{"compound": "rock-salt strontium monosulfide", "method": "DFT-PBE", "density [g/cm³]": 3.569, "mean distance to the nearest neighbour [Å]": 3.031, "lattice constant a [Å]": 6.062, "mean distance from S to its 6 nearest neighbours [Å]": 3.031, "measured": "density 3.643 g/cm³, a = 6.019 Å"}
{"compound": "TaZrCP", "space_group": "#123", "method": "DFT-PBEsol", "density [g/cm³]": 9.160, "mean distance to the nearest neighbour [Å]": 2.412, "lattice constant a [Å]": 3.441, "lattice constant c [Å]": 4.824, "mean distance from P to its 6 nearest neighbours [Å]": 2.426}
{"compound": "VWFe4Al2", "space_group": "P4/mmm", "system": "1 + 1 superlattice", "method": "DFT-PBEsol", "density [g/cm³]": 9.111, "mean distance to the nearest neighbour [Å]": 2.469, "lattice constant a [Å]": 4.041, "lattice constant c [Å]": 5.716, "mean distance from V to its 8 nearest neighbours [Å]": 2.463, "mean distance from W to its 8 nearest neighbours [Å]": 2.487}
{"compound": "Na₂Sb₂S₃Te", "space_group": "#8", "method": "DFT-PBE", "density [g/cm³]": 4.062, "mean distance to the nearest neighbour [Å]": 2.714, "lattice constant a [Å]": 14.21, "lattice constant b [Å]": 4.086, "lattice constant c [Å]": 7.286, "β of the conventional cell [°]": 97.24}